Computed values

Si vacancy near the SiO$_2$/Si(001) interface (model 3), Si side of interface 2, depth 4.8 Å, site with 4 Si neighbors, E$_F$ = E$_{VBM}$ of Si, Si reference; HSE06 (remark: one site in one model; the defect moves or rebonds away from this site; not checked against measurements); formation energy, charge state -1 3.86 eV
monoclinic zirconium(IV) oxide, carbon interstitial ($\mathrm{C_{i}}$), charge +1, spin 1/2, about C1 symmetry, nucleus: Zr with 7 O at 2.08 to 2.24 Å and 1 C at 2.39 Å, 2.39 Å from the atom with the most spin; PBEsol on HSE06 geometries (remark: this charge is never the stable one; the isotropic part is numerically unsure by about 3 MHz; the isotropic part lacks core polarization); isotropic component of the ⁹¹Zr hyperfine tensor 25.5 MHz
Nb$_4$N$_3$ [I4/mmm], ruthenium diffusing by the vacancy mechanism, Nb-site substitutional–vacancy pair, vacancy also on the Nb site; optB86b-vdW on r2SCAN geometries (remark: not checked against measurements); impurity–vacancy binding energy (positive if attractive) 0.10 eV
C at the Σ9 (114)[1$\bar{1}$0] symmetric tilt grain boundary in bcc W, interstitial solute, 2.35×10¹⁴ atoms/cm²; PBEsol with spin–orbit coupling + Landauer transport (remark: the same calculation in r2SCAN missed its lab check on pure metals' clean boundaries; the functionals differ widely on the added resistance; may not be converged); RA_doped − RA_clean 0 fΩ m²; specific resistance 1.60 fΩ m²; mean electron reflection probability 56.3 %; area-normalized Landauer conductance 0.3527 ×10¹⁵ S/m²